- Ge1 S4 Sb2 (R-3m): the study of doping limits (r2SCAN+rVV10, against HSE06's band edges) EF − EV at the p-type doping limit 0.57 eV, n-type Fermi-level limit below EC 0.85 eV
- ZnHfTeO6 (P312): DFT (r2SCAN) volumetric mass density 7.26 g/cc, decomposition energy (negative if stable) 160 meV atom⁻¹, atomization energy per atom 5.00 eV per atom
- AgCr2As2S4 (R-3m): DFT (r2SCAN) volume 19.6 Å³/atom
- LaBiO₃ (lanthanum bismuth oxide) (P4/nmm): r2SCAN+U incompressibility 48 GPa
- CuNb2O6 (Pbcn): DFT (r2SCAN) incompressibility 132 GPa
- Ti-Ag-Al compound TiAg₂Al₂ (Cmmm): DFT (r2SCAN) ΔEf -0.22 eV per atom
- MgWO₄·H₂O (P2₁/c): hybrid DFT (HSE06) calculated min. direct gap 6.43 eV, calculated E_gap with SO coupling 6.37 eV
- Al3 Cu2 P1 S5 Zn1 (P-4): HSEsol net magnetic moment μ 0.00 μB per atom